First-principles data

crystal & system & functional & remark & result \\
\hline
interstitial H near the interface of amorphous SiO2 on amorphous InGaZnO4 (model 2) & 3.5 Å into the amorphous InGaZnO4 from interface 2, bonded to 1 O at charge +1, bonded to 1 Ga + 1 In at charge -1 & DFT-HSE06 & one site in one model; its depth differs with its charge & integrated spin density in charge state +1 0.00 μ_B; H–O bond length, the shortest bond of the H atom, in charge state +1 1.001 Å; IAO charge of the H atom, charge state +1 0.37 e \\
Si dangling bond (backed by two Si and one O) with P in place of the Si near the interface of HfO2 on Si(001) & interface 1 (HfO$_2$ on the upper Si(001) face), 0.5 Å into the Si & DFT-HSE06 & one site in one model & integrated spin density in charge state -1 1 μ_B; P–Si bond length, the shortest bond of the P atom, in charge state -1 2.259 Å; IAO charge of the P atom, charge state -1 -0.15 e; maximum on-site spin moment from Hirshfeld partitioning, on P, charge state -1 0.66 μ_B \\
interstitial O near the interface of HfO2/SiO2 on Si(001) & 0.6 Å into the Si from interface 1, the upper (001) face of Si against SiO2, bonded to 2 Si at charge 0, bonded to 2 Si at charge -2 & DFT-HSE06 & one site in one model & integrated spin density in charge state -2 0.00 μ_B; O–Si bond length, the shortest bond of the O atom, in charge state -2 1.701 Å; IAO charge of the O atom, charge state -2 -0.96 e \\
interstitial H near the interface of pseudomorphic Si0.5Ge0.5 on Si(001) & 7.4 Å into the Si0.5Ge0.5 from interface 1, bonded to 1 Ge + 1 Si at charge +1, bonded to 1 Si at charge -1 & DFT-HSE06 & one site in one model & integrated spin density in charge state 0 1 μ_B; H–Si bond length, the shortest bond of the H atom, in charge state 0 1.593 Å; IAO charge of the H atom, charge state 0 -0.10 e; maximum on-site spin moment from Hirshfeld partitioning, on Ge, charge state 0 0.21 μ_B \\
W_In with added H near the a-Al$_2$O$_3$/a-In$_3$GaZn$_2$O$_8$ interface & in the amorphous In$_3$GaZn$_2$O$_8$, 2.5 Å away from interface 1 & DFT-HSE06 & one site in one model & integrated spin density in charge state +1 1 μ_B; maximum on-site spin moment from Hirshfeld partitioning, on W, charge state +1 0.78 μ_B \\
near-interface Si dangling bond with two Si and one Ge back-bonds at SiO$_2$ on Si-strained Si$_{0.75}$Ge$_{0.25}$(110) & located in Si$_{0.75}$Ge$_{0.25}$, interface 2 at a distance of 0.9 Å & DFT-HSE06 & one site in one model & integrated spin density in charge state +1 0.00 μ_B; nearest-neighbor distance of the Si atom, to Si, charge state +1 2.322 Å; IAO charge of the Si atom, charge state +1 0.14 e \\
Si dangling bond (backed by three Si) near the interface of SiO2 on Si(001) under 1.5% biaxial compression & 0.9 Å deep in Si, measured from interface 2 & DFT-HSE06 & one site in one model & integrated spin density in charge state +1 0.00 μ_B; nearest-neighbor distance of the Si atom, to Si, charge state +1 2.294 Å; IAO charge of the Si atom, charge state +1 0.27 e \\
interstitial oxygen close to the interface between Al$_2$O$_3$ and GaN(0001) & 3.1 Å into the amorphous Al2O3 from interface 1, the Ga face, (0001), of GaN against Al2O3, bonded to 2 Al + 1 O at charge 0, bonded to 3 Al at charge -2 & DFT-HSE06 & one site in one model & integrated spin density in charge state -1 1 μ_B; O–Al bond length, the shortest bond of the O atom, in charge state -1 1.868 Å; IAO charge of the O atom, charge state -1 -0.69 e; maximum on-site spin moment from Hirshfeld partitioning, on O, charge state -1 0.51 μ_B \\